{"compound": "Fe2LiRbO4", "space_group": "#190", "method": "r²SCAN", "E_f [eV per atom]": -1.85}
{"compound": "Fe6GeAs2", "space_group": "#189", "method": "GGA-PBE", "E_f [eV per atom]": -0.04}
{"compound": "(H3O)Cl5", "space_group": "Cm", "method": "r²SCAN+D4", "E_f [eV per atom]": -0.56}
{"compound": "Cs2CuBeF6", "space_group": "P21/m", "method": "r²SCAN", "E_f [eV per atom]": -2.81}